First-principles data

a single Ge adatom on Al(100) by transition-state theory on PBEsol with r2SCAN+rVV10's prefactor (remark: the same calculation in r2SCAN+rVV10 missed its lab check on barriers) → site-to-site jump frequency per path along the easiest direction at 25 °C 0.13 s⁻¹, site-to-site jump frequency per path along the easiest direction at 100 °C 63 s⁻¹, site-to-site jump frequency per path along the easiest direction at 250 °C 72000 s⁻¹, site-to-site jump frequency per path along the easiest direction at 400 °C 3.6e+06 s⁻¹
a single Co adatom on Rh(111) under 1.5% of biaxial compression by transition-state theory on RPBE with PBEsol's prefactor (remark: not checked against measurements; only a scale, as the barrier is under 3 kT) → site-to-site jump frequency per path along the easiest direction at 400 °C 2.5e+11 s⁻¹
single cobalt adatom on Ru(0001) whose surface layer is a quarter Zr by transition-state theory on RPBE with r2SCAN+rVV10's prefactor (remark: not checked against measurements; the added element's arrangement is assumed) → site-to-site jump frequency per path along the easiest direction at 25 °C 0.00034 s⁻¹, site-to-site jump frequency per path along the easiest direction at 100 °C 0.62 s⁻¹, site-to-site jump frequency per path along the easiest direction at 250 °C 3200 s⁻¹, site-to-site jump frequency per path along the easiest direction at 400 °C 370000 s⁻¹
lone Cl ad-atom on Mo(100) by transition-state theory on r2SCAN+rVV10 with PBEsol's prefactor (remark: this method missed its lab check on barriers; the slab's magnetism may be an artefact; only a scale, as the barrier is under 3 kT) → site-to-site jump frequency per path along the easiest direction at 400 °C 2.4e+11 s⁻¹
lone Bi ad-atom on Pt(100) by transition-state theory on PBEsol with r2SCAN+rVV10's prefactor (remark: the same calculation in r2SCAN+rVV10 missed its lab check on barriers) → site-to-site jump frequency per path along the easiest direction at 25 °C 1.5e-06 s⁻¹, site-to-site jump frequency per path along the easiest direction at 100 °C 0.0063 s⁻¹, site-to-site jump frequency per path along the easiest direction at 250 °C 88 s⁻¹, site-to-site jump frequency per path along the easiest direction at 400 °C 17000 s⁻¹